First-principles data

Within r2SCAN+rVV10, the BaMoO$_{3}$(100) (Pm-3m)/vanadium nitride (100) (Fm-3m) interface is found to have a work of separation (WoS) of 3.54 J m⁻², a minimum distance across the interface d$_{min}$ of 1.98 Å and a contact potential difference V$_{CPD}$ of -0.457 eV. the Ir$_{2}$Si(001) (Pnma)/copper(111) (Fm-3m) interface, lattice match 3 was studied in r2SCAN+rVV10, where its work of separation (WoS) equals 3.30 J m⁻², its minimum distance across the interface d$_{min}$ equals 2.37 Å and its contact potential difference V$_{CPD}$ equals 0.0467 eV. Within r2SCAN+rVV10, polar orthorhombic hafnia-structured hafnium oxide (100) covered by platinum(111) (remark: this method failed a lab check: a work of adhesion's change between two substrates) is found to have an interfacial cleavage energy of 1.42 J m⁻², an effective work of adhesion min(W$_{sep}$, 2γ_metal) of 1.42 J m⁻² and an angle of contact of 109 deg. the titanium(10-10) (P6$_{3}$/mmc)/Ca$_{3}$BN$_{3}$(110) (P4/mmm) interface was studied in r2SCAN+rVV10 (remark: this method failed a lab check: work of separation), where its work of separation (WoS) equals 2.20 J m⁻². Within r2SCAN+rVV10, Pnma HfSi(001) on Ccce AuSn4(001) is found to have a work of separation (WoS) of 1.89 J m⁻², a minimum distance across the interface d$_{min}$ of 2.57 Å and a contact potential difference V$_{CPD}$ of -0.614 eV. the cesium oxide (10-14) (R-3m)/SiGe(110) (F-43m) interface, lattice match 2 was studied in r2SCAN+rVV10, where its work of separation (WoS) equals 0.864 J m⁻², its minimum distance across the interface d$_{min}$ equals 1.60 Å and its interface dipole equals -2.83 eV. Within r2SCAN+rVV10, Fdd2 Ba3P4(110) on F-43m InP(110) is found to have a work of separation (WoS) of 0.695 J m⁻², a minimum distance across the interface d$_{min}$ of 2.56 Å and an interface dipole of -1.44 eV. Within r2SCAN+rVV10, the LaZn$_{5}$(10-10) (P6/mmm)/gold(100) (Fm-3m) interface is found to have a work of separation (WoS) of 2.93 J m⁻², a minimum distance across the interface d$_{min}$ of 2.47 Å and a contact potential difference V$_{CPD}$ of -1.12 eV. P63/mmc InSe(0001) on Fm-3m CaF2(111) was studied in r2SCAN+rVV10, where its work of separation (WoS) equals 0.300 J m⁻², its minimum distance across the interface d$_{min}$ equals 3.39 Å and its interface dipole equals -0.0447 eV. Within r2SCAN+rVV10, the zinc telluride (110) (F-43m)/barium selenide (100) (Fm-3m) interface is found to have a work of separation (WoS) of 0.296 J m⁻², a minimum distance across the interface d$_{min}$ of 2.41 Å and an interface dipole of 1.45 eV. the K$_{3}$OI(100) (Pm-3m)/lithium chloride (100) (Fm-3m) interface was studied in r2SCAN+rVV10, where its work of separation (WoS) equals 0.714 J m⁻², its minimum distance across the interface d$_{min}$ equals 1.90 Å and its interface dipole equals -3.17 eV. P21 HfZrO4(001) [ferroelectric hafnia (100)] on Fm-3m MgS(100) was studied in r2SCAN+rVV10, where its work of separation (WoS) equals 1.83 J m⁻², its minimum distance across the interface d$_{min}$ equals 1.94 Å and its interface dipole equals 0.806 eV. the chromium monoboride (010) (Cmcm)/dimolybdenum nitride (001) (I4$_{1}$/amd) interface, lattice match 4 was studied in r2SCAN+rVV10, where its work of separation (WoS) equals 4.33 J m⁻², its minimum distance across the interface d$_{min}$ equals 2.13 Å and its contact potential difference V$_{CPD}$ equals 0.618 eV. Pm-3m HoTl(110) on P42/n Zr3Si(100) was studied in r2SCAN+rVV10, where its work of separation (WoS) equals 2.53 J m⁻², its minimum distance across the interface d$_{min}$ equals 2.83 Å and its contact potential difference V$_{CPD}$ equals 0.212 eV. I41/amd ZrSiO4(110) on P42/mnm FeF2(101) was studied in r2SCAN+rVV10, where its work of separation (WoS) equals 1.34 J m⁻², its minimum distance across the interface d$_{min}$ equals 1.94 Å and its interface dipole equals 1.01 eV. Fm-3m ZrB12(100) on P-3m1 Ge2Sb2Te5(0001) was studied in r2SCAN+rVV10 (remark: this method failed a lab check: work of separation), where its work of separation (WoS) equals 0.784 J m⁻².